DFT results

- PtF5* → PtF4* + F* step on the Si-terminated PtSi(011) slab (axes b < a < c): harmonic transition-state theory on r2SCAN+rVV10//rev-vdW-DF2 (remark: the same calculation in rev-vdW-DF2 missed its lab check on barriers; the path may rise further; only an estimate, as no saddle converged; further bonds break past the saddle) log10 of the forward rate constant in s⁻¹ at 200 °C 11.9, log10 of the forward rate constant in s⁻¹ at 300 °C 12.0, log10 of the forward rate constant in s⁻¹ at 400 °C 12.1, log10 of the site-normalized backward rate constant in s⁻¹ at unit coverages, 300 °C -15.6